First-principles data

According to r²SCAN+rVV10, the etch step *TiCl2 + *O + HF(g) + H2O(g) → *TiCl2-F + *O-H + H2O(g), where F is shared with Ti (HF splitting its H-F bond over TiCl2 and O, with H2O as the proton's relay) on chlorinated rutile TiO2(110) surface with 2.6 terminal and 2.6 bridging Cl atoms per nm² (initial bond lengths of one Ti at the site: Ti–O 1.83, 1.84, 1.96, 2.01 Å and Ti–Cl 2.47, 2.50 Å, 1.15 nm² cell) (remark: includes the strain of a crowded layer; sensitive to the slab's thickness; the saddle covers only a later part of the step) has a titanium-fluorine distance in the transition-state geometry, for the bond that forms of 2.04 Å, a O-H distance at the transition state (a bond that the reaction forms, shorter of two) of 0.98 Å, a O-H distance at the transition state (a bond that the reaction forms, longer of two) of 1.43 Å, an interatomic F-H distance in the activated complex (bond cleaved by the reaction) of 1.98 Å, an interatomic O-H distance in the activated complex (bond cleaved by the reaction) of 1.10 Å and a ν_imag of the transition state (lower bound) of 154 cm⁻¹.